Calculated properties

SrNi6Ga4 (space group P-6m2) by r2SCAN -> real part of the relative permittivity at 633 nm -5.5, imaginary dielectric function ε$_{2}$(633 nm) 17
Mg$_{2}$In$_{2}$Se$_{4}$S (space group P$\bar{3}$m1) by r2SCAN+rVV10 -> bulk-to-shear modulus ratio 2.22, longitudinal sound velocity 3.63 km/s, transverse speed of sound 1.93 km/s, mean sound speed 2.15 km/s, T$_{Debye}$ 220 K, minimum lattice thermal conductivity 0.49 W/(m·K)
AgSeO4 (space group P-1) by r2SCAN -> volume per atom 15 Å3/atom
SrMg$_{6}$Si$_{2}$ (space group P4/mmm) by r2SCAN -> real part of the relative permittivity at 633 nm -4.2, imaginary dielectric function ε$_{2}$(633 nm) 32
Mn$_{2}$Pd$_{2}$PtAu$_{2}$ (space group C2/m) by r2SCAN -> magnitude of e²qQ/h at the Pd site 54.0 MHz, highest zero-field quadrupole resonance frequency of the Pd nuclei 16.2 MHz
FrAcPo2 (space group R-3m) by HSE06 -> calculated E$_{gap}$ 2.2 eV
ScMgZn$_{17}$ (space group R3m) by r2SCAN -> 450 nm reflectance 73 %, 550 nm reflectance 69 %, 633 nm reflectance 65 %, 650 nm reflectance 64 %
Sc$_{3}$FePd$_{12}$ (space group P4/mmm) by r2SCAN -> average atomic basin volume of scandium from Bader analysis 9.8 Å^3, average atomic basin volume of iron from Bader analysis 11.0 Å^3, average atomic basin volume of palladium from Bader analysis 17.1 Å^3
InSnBi (space group R3m) by r2SCAN+rVV10 -> bulk modulus B 33 GPa
RbInCl2F2 (space group P4/mmm) by HSE06 -> calculated E$_{g}$^dir 5.15 eV, calculated energy gap including spin-orbit interaction 4.89 eV
Y$_{2}$V$_{4}$Al$_{3}$C$_{3}$ (space group C2/c) by r2SCAN -> main component V$_{zz}$ of the EFG tensor at Y 2.89 ×10²¹ V/m², (V$_{xx}$ − V$_{yy}$)/V$_{zz}$ at the Y site 0.88
Pd$_{15}$Bi$_{4}$Sb (space group P4/mmm) by r2SCAN -> mean atoms-in-molecules (AIM) charge on Pd -0.21 e, mean atoms-in-molecules (AIM) charge on Bi 0.63 e, mean atoms-in-molecules (AIM) charge on Sb 0.62 e
HgIn$_{3}$Br$_{3}$ (space group R$\bar{3}$) by r2SCAN+rVV10 -> ΔE$_{f}$ -0.6 eV/atom
Sc$_{3}$PtN (space group Cmcm) by r2SCAN -> ΔE$_{f}$ -1.4 eV/atom
Ho$_{7}$Au$_{2}$Te$_{2}$ (space group C2/m) by r2SCAN (remark: metallic, and in good metals electrons carry most of the heat) -> bulk-to-shear modulus ratio 1.81, longitudinal sound velocity 3.37 km/s, transverse speed of sound 1.90 km/s, mean sound speed 2.12 km/s, T$_{Debye}$ 209 K, minimum lattice thermal conductivity 0.44 W/(m·K)
Ca$_{2}$MgGe$_{2}$ (space group P4/mbm) by r2SCAN (remark: metallic, and in good metals electrons carry most of the heat) -> bulk-to-shear modulus ratio 1.34, longitudinal sound velocity 5.40 km/s, transverse speed of sound 3.30 km/s, mean sound speed 3.65 km/s, T$_{Debye}$ 376 K, minimum lattice thermal conductivity 0.80 W/(m·K)
La$_{2}$Ag$_{3}$Zn$_{4}$Al (space group P$\bar{4}$m2) by r2SCAN -> ε$_{2}$^inter(3 eV) 6.9, ε$_{2}$^inter(5 eV) 6.3
CsNaWS$_{4}$ (space group P2$_{1}$/m) by r2SCAN+rVV10 -> main component V$_{zz}$ of the EFG tensor at Cs 4.27 ×10²¹ V/m², (V$_{xx}$ − V$_{yy}$)/V$_{zz}$ at the Cs site 0.96, magnitude of e²qQ/h at the Cs site 0.354 MHz, highest zero-field quadrupole resonance frequency of the Cs nuclei 0.068 MHz, main component V$_{zz}$ of the EFG tensor at Na 0.51 ×10²¹ V/m², (V$_{xx}$ − V$_{yy}$)/V$_{zz}$ at the Na site 0.72
Y$_{6}$Au$_{5}$Ga (space group Immm) by r2SCAN -> mean atoms-in-molecules (AIM) charge on Y 1.71 e, mean atoms-in-molecules (AIM) charge on Au -1.78 e, mean atoms-in-molecules (AIM) charge on Ga -1.35 e
Zr4Re2N (space group Fd-3m) by r2SCAN -> ε$_{2}$^inter(3 eV) 20, ε$_{2}$^inter(5 eV) 11
BiGa$_{2}$RuO$_{8}$ (space group Cmmm) by r2SCAN -> electron effective mass along a 3.5 m_e, electron m* (∥ b) 4.3 m_e
ordered Ba$_{2.5}$Sr$_{1.5}$Au (space group Ibam) by r2SCAN -> ΔE$_{f}$ -0.3 eV/atom
Sr$_{2}$Al$_{2}$Br (space group R$\bar{3}$m) by r2SCAN+rVV10 -> unscreened free-electron (Drude) plasma energy 2.26 eV, lowest bare plasma energy over all polarisations 1.56 eV, energy of the lowest plasmon mode 6.93 eV, fraction of incident sunlight absorbed by an opaque specimen 60 %, visible light transmittance of a 10 nm film 42 %, hyperbolic bandwidth 0.00 eV
CoSbS (space group Pca2$_{1}$) by r2SCAN -> Co–S nearest-neighbor distance 2.31 Å, Sb–S nearest-neighbor distance 2.49 Å
HgCrAsO6 (space group P312) by r2SCAN+U -> Fermi-level DOS including spin-orbit effects 0.03 per eV per atom
NaCoPu$_{2}$N$_{4}$ (space group Cmcm) by r2SCAN -> Co–N nearest-neighbor distance 1.87 Å, Pu–N nearest-neighbor distance 2.26 Å, Na–N nearest-neighbor distance 2.87 Å
Ca$_{8}$Pd$_{2}$Al (space group C2/m) by r2SCAN -> 450 nm reflectance 52 %, 550 nm reflectance 63 %, 633 nm reflectance 66 %, 650 nm reflectance 67 %
brushite CaHPO$_{4}$·2H$_{2}$O by r2SCAN+rVV10 -> m$_{e}$* at 5° from [101] 0.48 m_e, electron m* (∥ b) 0.51 m_e, [10$\bar{1}$]-direction electron mass 0.54 m_e
BaRhSn$_{2}$Ge (space group I4mm) by r2SCAN -> average atomic basin volume of barium from Bader analysis 25.9 Å^3, average atomic basin volume of rhodium from Bader analysis 23.4 Å^3, average atomic basin volume of tin from Bader analysis 25.1 Å^3, average atomic basin volume of germanium from Bader analysis 24.3 Å^3
Ba$_{8}$PtGa$_{2}$ (space group C2/m) by r2SCAN -> mean atoms-in-molecules (AIM) charge on Ba 0.79 e, mean atoms-in-molecules (AIM) charge on Pt -2.24 e, mean atoms-in-molecules (AIM) charge on Ga -2.05 e
CsRbGeOS$_{2}$ (space group C2/m) by r2SCAN+rVV10 -> volume per atom 29 Å3/atom
MgRu2Si (space group Fm-3m) by r2SCAN -> single-crystal elastic constant C11 336 GPa, single-crystal elastic constant C12 150 GPa, single-crystal elastic constant C44 94.2 GPa